Simulation summary

W substituting for Ga, with H added, near the a-HfO2/a-InGa3Zn2O8 interface (1.5 Å into the a-InGa3Zn2O8 from interface 1) was studied in HSE06 (remark: one site in one model; this method missed its lab check), where its isotropic W-183 hyperfine coupling constant of the atom with the largest spin density, charge state +1 equals -106.0 MHz.